First-principles data

## InGaZnO4 (R3m) with Zr on 4% of the Ga sites (4.9×10²⁰ cm⁻³), crystal with Ga and Zn in separate layers, periodic array of neutral dopants, at the undoped r2SCAN lattice, no spin-orbit coupling
LAK on r2SCAN geometries results
remark: the same calculation in HSE06 missed its lab check
m_opt,∥c (undoped host, RBA, matched electron concentration): 0.361 m₀
optical effective mass normal to c of the undoped host at the same electron density in the rigid-band approximation: 0.358 m₀

## P63mc phase of GaN incorporating 1.2×10²¹ Te atoms per cm³ in place of 2.78% of its N atoms, periodic array of neutral dopants, at the undoped r2SCAN lattice, no spin-orbit coupling
DFT (r2SCAN) results
remark: the same calculation in HSE06 missed its lab check
m_opt,∥c (undoped host, RBA, matched electron concentration): 0.429 m₀
optical effective mass normal to c of the undoped host at the same electron density in the rigid-band approximation: 0.482 m₀

## SnO2 (P42/mnm) with Sb on 6.25% of the Sn sites (1.7×10²¹ cm⁻³), periodic array of neutral dopants, at the undoped r2SCAN lattice, no spin-orbit coupling
DFT (r2SCAN) results
remark: the same calculation in HSE06 missed its lab check
m_opt,∥c (undoped host, RBA, matched electron concentration): 0.399 m₀
optical effective mass normal to c of the undoped host at the same electron density in the rigid-band approximation: 0.489 m₀

## 2H-MoSe2:As (P63/mmc, [As] = 6.7×10²⁰ cm⁻³, 2.08% of Se sites), bulk layered crystal, periodic array of neutral dopants, at the undoped r2SCAN+rVV10 lattice, no spin-orbit coupling
r2SCAN on r2SCAN+rVV10 geometries results
remark: the same calculation in HSE06 missed its lab check
hole optical effective mass along c from the rigid bands of the pristine host at equal carrier density: 1.31 m₀
hole optical effective mass perpendicular to c from the rigid bands of the pristine host at equal carrier density: 0.895 m₀

## 2H-WSe2 (P63/mmc) with V on 3.12% of the W sites (5.0×10²⁰ cm⁻³), bulk layered crystal, periodic array of neutral dopants, at the undoped r2SCAN+rVV10 lattice, no spin-orbit coupling
r2SCAN on r2SCAN+rVV10 geometries results
remark: the same calculation in HSE06 missed its lab check
hole optical effective mass along c from the rigid bands of the pristine host at equal carrier density: 1.22 m₀
hole optical effective mass perpendicular to c from the rigid bands of the pristine host at equal carrier density: 0.778 m₀

## P63mc phase of ZnO incorporating 2.6×10²¹ Si atoms per cm³ in place of 6.25% of its Zn atoms, periodic array of neutral dopants, at the undoped r2SCAN lattice, no spin-orbit coupling
HSE06 on r2SCAN geometries results
remark: this method missed its lab check
m_opt,∥c (undoped host, RBA, matched electron concentration): 0.639 m₀
optical effective mass normal to c of the undoped host at the same electron density in the rigid-band approximation: 0.683 m₀

## Sb-substituted ZnO (P63mc, Zn-site dopant fraction 2.08%, dopant density 8.8×10²⁰ cm⁻³), periodic array of neutral dopants, at the undoped r2SCAN lattice, site symmetry 3m, no spin-orbit coupling
DFT (r2SCAN) results
remark: the same calculation in HSE06 missed its lab check; another form is close in energy, and other methods may prefer it
m_opt,∥c (undoped host, RBA, matched electron concentration): 0.425 m₀
optical effective mass normal to c of the undoped host at the same electron density in the rigid-band approximation: 0.444 m₀

## P-substituted Si3Ge (P-4m2 host, 3.12% P occupancy of the Ge sites, 3.8×10²⁰ dopants per cm³), ordered alloy, periodic array of neutral dopants, at the undoped r2SCAN lattice, no spin-orbit coupling
DFT (r2SCAN) results
remark: the same calculation in HSE06 missed its lab check
m_opt,∥c (undoped host, RBA, matched electron concentration): 0.362 m₀
optical effective mass normal to c of the undoped host at the same electron density in the rigid-band approximation: 0.479 m₀

## P63mc phase of GaN incorporating 2.7×10²¹ Si atoms per cm³ in place of 6.25% of its Ga atoms, periodic array of neutral dopants, at the undoped r2SCAN lattice, no spin-orbit coupling
TASK on r2SCAN geometries results
remark: the same calculation in HSE06 missed its lab check
m_opt,∥c (undoped host, RBA, matched electron concentration): 0.557 m₀
optical effective mass normal to c of the undoped host at the same electron density in the rigid-band approximation: 0.629 m₀

## Si3Ge (P-4m2) doped with arsenic to 7.5×10²⁰ cm⁻³ (6.25% of the germanium sites), ordered alloy, periodic array of neutral dopants, at the undoped r2SCAN lattice, no spin-orbit coupling
DFT (r2SCAN) results
remark: the same calculation in HSE06 missed its lab check
m_opt,∥c (undoped host, RBA, matched electron concentration): 0.426 m₀
optical effective mass normal to c of the undoped host at the same electron density in the rigid-band approximation: 0.453 m₀

## 2H-WSe2:V (P63/mmc, [V] = 3.2×10²⁰ cm⁻³, 2% of W sites), bulk layered crystal, periodic array of neutral dopants, at the undoped r2SCAN+rVV10 lattice, no spin-orbit coupling
TASK on r2SCAN+rVV10 geometries results
remark: the same calculation in HSE06 missed its lab check
hole optical effective mass along c from the rigid bands of the pristine host at equal carrier density: 0.917 m₀
hole optical effective mass perpendicular to c from the rigid bands of the pristine host at equal carrier density: 0.777 m₀

## P63mc phase of GaN incorporating 2.7×10²¹ Sn atoms per cm³ in place of 6.25% of its Ga atoms, periodic array of neutral dopants, at the undoped r2SCAN lattice, no spin-orbit coupling
LAK on r2SCAN geometries results
remark: the same calculation in HSE06 missed its lab check
m_opt,∥c (undoped host, RBA, matched electron concentration): 0.583 m₀
optical effective mass normal to c of the undoped host at the same electron density in the rigid-band approximation: 0.649 m₀

## 2H-WS2:Nb (P63/mmc, [Nb] = 3.7×10²⁰ cm⁻³, 2% of W sites), bulk layered crystal, periodic array of neutral dopants, at the undoped r2SCAN+rVV10 lattice, no spin-orbit coupling
TASK on r2SCAN+rVV10 geometries results
remark: the same calculation in HSE06 missed its lab check
hole optical effective mass along c from the rigid bands of the pristine host at equal carrier density: 0.768 m₀
hole optical effective mass perpendicular to c from the rigid bands of the pristine host at equal carrier density: 0.651 m₀

## 4H-SiC (P63mc) with P on 1.56% of the Si sites (7.6×10²⁰ cm⁻³), periodic array of neutral dopants, site beside 4 C (quasi-cubic), at the undoped r2SCAN lattice, site symmetry 3m, no spin-orbit coupling
DFT (r2SCAN) results
remark: the same calculation in HSE06 missed its lab check; another form is close in energy, and other methods may prefer it
m_opt,∥c (undoped host, RBA, matched electron concentration): 0.556 m₀
optical effective mass normal to c of the undoped host at the same electron density in the rigid-band approximation: 0.375 m₀

## 4H-SiC (P63mc) doped with gallium to 1.3×10²¹ cm⁻³ (2.78% of the silicon sites), periodic array of neutral dopants, site beside 4 C (hexagonal), at the undoped r2SCAN lattice, site symmetry 3m, no spin-orbit coupling
TASK on r2SCAN geometries results
remark: the same calculation in HSE06 missed its lab check; another form is close in energy, and other methods may prefer it
hole optical effective mass along c from the rigid bands of the pristine host at equal carrier density: 0.923 m₀
hole optical effective mass perpendicular to c from the rigid bands of the pristine host at equal carrier density: 1.07 m₀

## SnO2 (tetragonal, P42/mnm) with 2.08% Sb occupancy of the Sn site (5.7×10²⁰ cm⁻³), periodic array of neutral dopants, at the undoped r2SCAN lattice, no spin-orbit coupling
TASK on r2SCAN geometries results
remark: the same calculation in HSE06 missed its lab check
m_opt,∥c (undoped host, RBA, matched electron concentration): 0.317 m₀
optical effective mass normal to c of the undoped host at the same electron density in the rigid-band approximation: 0.383 m₀